| Crystal | Symmetry | Case | Functional | Remark | ΔEf [eV] |
|---|---|---|---|---|---|
| CsTlClI | P4mm | neutral Cs-on-Tl antisite, 32-atom cell, from the pure elements | r²SCAN | doubtful: it includes the strain energy of another functional's geometry | -1.70 |